Calculated properties

amorphous phase of In-Ga-Zn-O with 10:1:1 cation stoichiometry, In atom (bonded to 5 O at 2.06 to 2.25 Å), defect-free, melt-quenched sample 6 by HSE06 on r2SCAN geometries (remark: such values missed their lab check, which had only other elements; a learned potential made the glass) -> QCC C_Q for In-115 -234 MHz
amorphous phase of In-Ga-Zn-O with 5:1:6 cation stoichiometry, In atom (bonded to 5 O; to 6 O without the defect; 2.33 Å from the defect) at an O vacancy (charge +2; the missing O was bonded to 3 In; nearest metals In at 2.1 Å, In at 2.3 Å, In at 2.4 Å, In at 3.0 Å and In at 3.2 Å) by LAK on r2SCAN geometries (remark: such values missed their lab check, which had only other elements; a learned potential made the glass) -> QCC C_Q for In-115 -240 MHz
amorphous InZnO_x (In/Zn = 2/1), In atom (bonded to 5 O and 1 H; to 6 O without the defect; 2.20 Å from the defect) at an O vacancy holding one H (charge +1; as H on metal; the missing O was bonded to 4 In; nearest metals In at 2.1 Å, In at 2.2 Å, In at 2.4 Å, In at 2.8 Å and Zn at 3.7 Å) by HSE06 on r2SCAN geometries (remark: such values missed their lab check, which had only other elements; a learned potential made the glass; the structure isn't a minimum in HSE06) -> QCC C_Q for In-115 315 MHz
amorphous In-Ga-Zn oxide (In:Ga:Zn = 3:1:1), In atom (neighbours O at 1.99, 2.06, 2.18, 2.29 and 2.61 Å; nearest metal In at 3.16 Å; 2.46 Å from the defect) at an O vacancy (charge +2; the missing O was bonded to 3 In; nearest metals In at 2.2 Å, In at 2.5 Å, In at 3.1 Å, Ga at 3.5 Å and In at 3.5 Å) by HSE06 on r2SCAN geometries (remark: such values missed their lab check, which had only other elements; a learned potential made the glass; the sign means little, as η is near 1) -> QCC C_Q for In-115 -511 MHz, η$_{Q}$ 0.94
amorphous InZnO_x (In/Zn = 5/1), In atom (bonded to 5 O; to 6 O without the defect; 2.71 Å from the defect) at an O vacancy with one H 3.7 Å away (charge -1; as H on metal; the missing O was bonded to 3 In; the metals nearest to the vacant site are In at 1.9 Å, In at 2.0 Å, In at 2.4 Å, In at 2.7 Å and Zn at 4.0 Å) by HSE06 on r2SCAN geometries (remark: such values missed their lab check, which had only other elements; a learned potential made the glass; the structure isn't a minimum in HSE06; it may ionize in a larger cell; metals trap two of the electrons, and in HSE06 such forms are almost never as stable as charge +1) -> QCC C_Q for In-115 247 MHz
amorphous InGaO_x (In/Ga = 2/1), In atom (with a share of the trapped electrons; neighbours O at 2.14, 2.15, 2.24, 2.37 and 2.50 Å; nearest metal In at 2.77 Å; 2.98 Å from the defect) at interstitial H (charge -1; as a hydroxyl; nearest metals Ga at 2.4 Å, In at 2.7 Å, In at 2.8 Å, Ga at 2.8 Å and In at 3.0 Å) by HSE06 on r2SCAN geometries (remark: such values missed their lab check, which had only other elements; a learned potential made the glass; it may ionize in a larger cell; metals trap two of the electrons, and in HSE06 such forms are almost never as stable as charge +1) -> QCC C_Q for In-115 -233 MHz, η$_{Q}$ 0.17
amorphous In-Ga oxide (In:Ga = 1:2), In atom (bonded to 5 O and 1 H; to 5 O without the defect; 2.07 Å from the defect) at interstitial H (charge -1; as H on metal; nearest metals Ga at 1.6 Å, In at 2.1 Å, Ga at 2.8 Å, Ga at 2.8 Å and Ga at 2.8 Å) by HSE06 on r2SCAN geometries (remark: such values missed their lab check, which had only other elements; a learned potential made the glass; usually not the lowest form at this charge) -> QCC C_Q for In-115 133 MHz
amorphous In-Ga-Zn oxide (In:Ga:Zn = 4:1:1), In atom (bonded to 5 O at 2.07 to 2.21 Å), defect-free, quenched sample 5 by HSE06 on r2SCAN geometries (remark: such values missed their lab check, which had only other elements; a learned potential made the glass) -> QCC C_Q for In-115 250 MHz